Simulation summary

B1 H5 Mg1 (C2/c) was studied in hybrid DFT (HSE06), where its mean distance from the Mg site to its 2 nearest neighbours equals 1.798 Å.